Simulation summary

Compound; Symmetry; System; Method; Result
In2 O5 Sn1 (001) surface; #63; 5.2 Å film; SG4; computed band gap 0.79 eV
ScAsS; P4/nmm; -; r²SCAN; formation energy from the elements -1.53 eV/atom